Relaxed structures from a DFT study of the Si vacancy on Si/W-terminated C11b WSi2(103)

They can include metastable forms and reference structures, such as a clean host or a free molecule. Learned potentials proposed many of the starting structures, and made any amorphous part.

A slab (Si49W25), relaxed in r2SCAN with the first 30 atoms held:
74
Lattice="8.0285 -6.1991 0 8.0285 6.1991 0 0 0 23" pbc="T T F"
Si 8.028 -4.475 6.518
W 3.211 -2.416 6.509
W 6.423 -2.416 6.509
W 9.634 -2.416 6.509
W 12.846 -2.416 6.509
Si 1.606 -0.357 6.5
Si 4.817 -0.357 6.5
Si 8.028 -0.357 6.5
Si 11.24 -0.357 6.5
Si 14.451 -0.357 6.5
Si 3.211 1.724 6.518
Si 6.423 1.724 6.518
Si 9.634 1.724 6.518
Si 12.846 1.724 6.518
W 8.028 3.783 6.509
W 6.423 -4.912 8.53
W 9.634 -4.912 8.53
Si 4.817 -2.853 8.521
Si 8.028 -2.853 8.521
Si 11.24 -2.853 8.521
Si 3.211 -0.772 8.54
Si 6.423 -0.772 8.54
Si 9.634 -0.772 8.54
Si 12.846 -0.772 8.54
W 4.817 1.287 8.53
W 8.028 1.287 8.53
W 11.24 1.287 8.53
Si 6.423 3.346 8.521
Si 9.634 3.346 8.521
Si 8.028 5.427 8.54
W 1.606 -1.191 10.538
W 4.813 -1.2 10.544
W 8.028 -1.194 10.543
W 11.241 -1.194 10.543
W 14.456 -1.2 10.544
Si 8.033 -5.327 10.554
Si 6.424 -3.264 10.59
Si 9.634 -3.262 10.572
Si 3.207 0.872 10.554
Si 6.425 0.868 10.562
Si 9.634 0.855 10.564
Si 12.843 0.868 10.562
Si 4.816 2.935 10.59
Si 8.029 2.94 10.575
Si 11.24 2.94 10.575
W 4.807 -3.663 12.647
W 7.999 -3.67 12.55
W 11.269 -3.67 12.55
Si 9.634 -1.694 12.633
Si 3.169 -1.602 12.58
Si 6.409 -1.605 12.587
Si 12.859 -1.605 12.588
Si 4.818 0.449 12.584
Si 8.043 0.428 12.601
Si 11.226 0.428 12.601
Si 14.45 0.449 12.584
Si 1.605 0.53 12.588
W 6.433 2.536 12.647
W 9.634 2.519 12.582
Si 8.071 4.597 12.58
Si 4.765 -1.883 14.546
W 9.634 -0.055 14.509
W 0.095 0.01 14.467
W 3.116 0.011 14.467
W 6.417 0.029 14.487
W 12.851 0.029 14.487
Si 6.475 4.316 14.547
Si 6.503 -4.179 14.604
Si 7.954 -1.952 14.564
Si 11.314 -1.952 14.564
Si 4.737 2.02 14.604
Si 9.634 4.143 14.619
Si 8.081 2.029 14.662
Si 11.188 2.029 14.662

A slab (Si49W25), relaxed in r2SCAN with the first 30 atoms held:
74
Lattice="8.0285 -6.1991 0 8.0285 6.1991 0 0 0 23" pbc="T T F"
Si 8.028 -4.475 6.518
W 3.211 -2.416 6.509
W 6.423 -2.416 6.509
W 9.634 -2.416 6.509
W 12.846 -2.416 6.509
Si 1.606 -0.357 6.5
Si 4.817 -0.357 6.5
Si 8.028 -0.357 6.5
Si 11.24 -0.357 6.5
Si 14.451 -0.357 6.5
Si 3.211 1.724 6.518
Si 6.423 1.724 6.518
Si 9.634 1.724 6.518
Si 12.846 1.724 6.518
W 8.028 3.783 6.509
W 6.423 -4.912 8.53
W 9.634 -4.912 8.53
Si 4.817 -2.853 8.521
Si 8.028 -2.853 8.521
Si 11.24 -2.853 8.521
Si 3.211 -0.772 8.54
Si 6.423 -0.772 8.54
Si 9.634 -0.772 8.54
Si 12.846 -0.772 8.54
W 4.817 1.287 8.53
W 8.028 1.287 8.53
W 11.24 1.287 8.53
Si 6.423 3.346 8.521
Si 9.634 3.346 8.521
Si 8.028 5.427 8.54
W 1.604 -1.193 10.545
W 4.819 -1.193 10.546
W 8.039 -1.199 10.545
W 11.24 -1.194 10.534
W 14.441 -1.199 10.545
Si 8.016 -5.333 10.563
Si 9.631 -3.268 10.59
Si 6.419 -3.247 10.567
Si 3.211 0.878 10.572
Si 6.436 0.866 10.563
Si 9.633 0.868 10.557
Si 12.847 0.868 10.557
Si 4.82 2.931 10.59
Si 8.032 2.952 10.567
Si 11.24 2.953 10.565
W 4.8 -3.653 12.598
W 7.995 -3.683 12.571
Si 9.705 -1.653 12.629
Si 12.774 -1.653 12.63
Si 3.211 -1.568 12.586
Si 6.445 -1.632 12.62
Si 1.555 0.449 12.594
Si 4.868 0.449 12.594
Si 8.055 0.422 12.602
Si 11.24 0.446 12.552
Si 14.425 0.421 12.602
W 3.211 2.466 12.582
W 6.456 2.516 12.571
W 9.651 2.546 12.596
Si 8.007 4.566 12.62
W 6.447 -0.009 14.51
W 9.754 0.036 14.467
W 12.726 0.037 14.467
W 16.033 -0.01 14.511
W 3.211 0.144 14.453
Si 6.352 -4.233 14.642
Si 8.19 -1.978 14.624
Si 4.788 -1.915 14.584
Si 8.101 1.966 14.643
Si 11.238 2.195 14.643
Si 6.26 4.222 14.624
Si 9.663 4.283 14.586
Si 9.448 -4.11 14.687
Si 5.003 2.088 14.687

A slab (Si49W25), relaxed in r2SCAN with the first 30 atoms held:
74
Lattice="8.0285 -6.1991 0 8.0285 6.1991 0 0 0 23" pbc="T T F"
Si 8.028 -4.475 6.518
W 3.211 -2.416 6.509
W 6.423 -2.416 6.509
W 9.634 -2.416 6.509
W 12.846 -2.416 6.509
Si 1.606 -0.357 6.5
Si 4.817 -0.357 6.5
Si 8.028 -0.357 6.5
Si 11.24 -0.357 6.5
Si 14.451 -0.357 6.5
Si 3.211 1.724 6.518
Si 6.423 1.724 6.518
Si 9.634 1.724 6.518
Si 12.846 1.724 6.518
W 8.028 3.783 6.509
W 6.423 -4.912 8.53
W 9.634 -4.912 8.53
Si 4.817 -2.853 8.521
Si 8.028 -2.853 8.521
Si 11.24 -2.853 8.521
Si 3.211 -0.772 8.54
Si 6.423 -0.772 8.54
Si 9.634 -0.772 8.54
Si 12.846 -0.772 8.54
W 4.817 1.287 8.53
W 8.028 1.287 8.53
W 11.24 1.287 8.53
Si 6.423 3.346 8.521
Si 9.634 3.346 8.521
Si 8.028 5.427 8.54
W 1.606 -1.188 10.541
W 4.8 -1.198 10.544
W 8.026 -1.191 10.549
W 11.242 -1.191 10.549
W 14.468 -1.198 10.544
Si 8.051 -5.332 10.569
Si 6.43 -3.257 10.573
Si 9.634 -3.254 10.57
Si 3.189 0.868 10.569
Si 6.42 0.873 10.553
Si 9.634 0.863 10.581
Si 12.848 0.873 10.553
Si 4.809 2.942 10.573
Si 8.043 2.939 10.588
Si 11.226 2.939 10.588
W 7.999 -3.643 12.548
W 11.27 -3.643 12.548
Si 4.822 0.465 12.546
Si 14.446 0.465 12.546
W 4.829 -3.677 12.574
Si 9.634 -1.661 12.637
Si 3.123 -1.626 12.646
Si 6.362 -1.61 12.599
Si 12.907 -1.61 12.599
Si 7.99 0.434 12.607
Si 11.278 0.434 12.607
W 6.41 2.522 12.574
W 9.634 2.454 12.589
Si 8.117 4.573 12.646
Si 1.606 0.507 12.684
W 8.001 -6.13 14.513
Si 7.953 -1.881 14.536
Si 11.316 -1.881 14.536
W 6.342 0.032 14.495
W 12.926 0.032 14.495
W 3.239 0.069 14.513
W 9.634 0.067 14.49
Si 6.482 -4.071 14.585
Si 4.757 2.128 14.585
Si 4.6 -2.037 14.664
Si 7.865 2.051 14.691
Si 11.404 2.051 14.691
Si 6.64 4.162 14.664
Si 1.606 -0.136 16.25

A slab (Si49W25), relaxed in r2SCAN with the first 30 atoms held:
74
Lattice="8.0285 -6.1991 0 8.0285 6.1991 0 0 0 23" pbc="T T F"
Si 8.028 -4.475 6.518
W 3.211 -2.416 6.509
W 6.423 -2.416 6.509
W 9.634 -2.416 6.509
W 12.846 -2.416 6.509
Si 1.606 -0.357 6.5
Si 4.817 -0.357 6.5
Si 8.028 -0.357 6.5
Si 11.24 -0.357 6.5
Si 14.451 -0.357 6.5
Si 3.211 1.724 6.518
Si 6.423 1.724 6.518
Si 9.634 1.724 6.518
Si 12.846 1.724 6.518
W 8.028 3.783 6.509
W 6.423 -4.912 8.53
W 9.634 -4.912 8.53
Si 4.817 -2.853 8.521
Si 8.028 -2.853 8.521
Si 11.24 -2.853 8.521
Si 3.211 -0.772 8.54
Si 6.423 -0.772 8.54
Si 9.634 -0.772 8.54
Si 12.846 -0.772 8.54
W 4.817 1.287 8.53
W 8.028 1.287 8.53
W 11.24 1.287 8.53
Si 6.423 3.346 8.521
Si 9.634 3.346 8.521
Si 8.028 5.427 8.54
W 1.609 -1.193 10.54
W 4.814 -1.193 10.541
W 8.027 -1.199 10.541
W 11.24 -1.186 10.544
W 14.453 -1.2 10.542
Si 8.039 -5.328 10.561
Si 6.429 -3.266 10.584
Si 9.644 -3.261 10.59
Si 3.212 0.872 10.572
Si 6.412 0.871 10.561
Si 9.636 0.858 10.562
Si 12.844 0.858 10.562
Si 4.807 2.938 10.591
Si 8.022 2.933 10.584
Si 11.24 2.941 10.568
W 4.81 -3.675 12.604
W 7.985 -3.661 12.566
W 11.24 -3.67 12.551
Si 3.21 -1.625 12.569
Si 6.387 -1.577 12.568
Si 8.044 0.432 12.587
Si 11.239 0.421 12.601
Si 14.437 0.433 12.588
Si 1.63 0.525 12.617
Si 4.793 0.526 12.619
W 6.467 2.539 12.569
W 9.642 2.523 12.6
Si 8.066 4.621 12.569
Si 9.641 -1.674 12.651
Si 12.838 -1.673 12.65
Si 7.931 -1.866 14.546
W 3.207 -0.086 14.535
W 9.61 0.018 14.505
W 12.869 0.02 14.504
W 0.081 0.057 14.457
W 6.346 0.057 14.456
Si 6.519 4.337 14.543
Si 6.453 -4.115 14.606
Si 4.862 -2.009 14.583
Si 11.236 2.023 14.639
Si 8.006 2.084 14.607
Si 9.589 4.181 14.59
Si 11.241 -1.881 14.684
Si 3.212 2.126 15.267
